Calculated properties

Calculations on AuInBi in P3m1 with MACE-MPA-0 (machine-learned potential) yield a Hill-averaged shear modulus GH of 12.08 GPa, a Hill Young's modulus EH of 33.69 GPa, a C11 of 67.89 GPa, a C12 of 43.21 GPa, a C13 of 47.87 GPa and a C33 of 66.12 GPa.
Calculations on a (11-20)-oriented surface of AgInSe2 in #166 (slab thickness = 5.9 Å) with HSE06 yield an average DOS within approximately ±0.2 eV of the Fermi level of 0.136 states/eV per atom.
Calculations on a (11-20)-oriented surface of KYO2 in #194 (slab thickness = 6.9 Å) with LDA yield a calculated energy gap of 2.16 eV.
Calculations on a (100)-oriented surface of Sr2NbO4 in #139 (slab thickness = 10.0 Å) with PBEsol yield an average DOS within approximately ±0.2 eV of the Fermi level of 0.415 states/eV per atom.
With PBEsol, we obtain for a (10-10)-oriented surface of In3Sb2 in #164 (slab thickness = 8.5 Å) a calculated energy gap of 0.00 eV.
Calculations on the (110) surface of HgSe in Pmn21 (7.8 Å film) with TASK yield an electron affinity χ of 4.13 eV.
With WC, we obtain for a (100)-oriented surface of LaNiCuAl2 in #129 (slab thickness = 10.6 Å) a calculated energy gap of 0.00 eV.
With r2SCAN+rVV10, we obtain for the (010) surface of Pt6Ni5Si in Cmmm (5.8 Å film) a net magnetization of 0.50 μB/atom.
With r2SCAN+SOC, we obtain for a (0001)-oriented surface of RhPt2Al4 in #166 (slab thickness = 13.7 Å) a calculated energy gap of 0.00 eV.
Calculations on Ga4Se3S in Cm with rev-vdW-DF2 yield an average distance between Se and its 3 nearest neighbours of 2.476 Å and an average distance between S and its 3 nearest neighbours of 2.380 Å.
Calculations on Nb-site Sb in Ta4NbCN4 in #156 (1 in every 4 substituted) with HSE06 (remark: doubtful: it includes the strain energy of another functional's geometry) yield a substitutional energy of 5.46 eV.
With PBEsol, we obtain for Co-site Pt in MoCoSi in #216 (1 in every 8 substituted) (remark: doubtful: the average over energy may be far from the value at the Fermi level itself, and can even change the other way) an average DOS within approximately ±0.4 eV of the Fermi level of 1.056 states/eV per atom.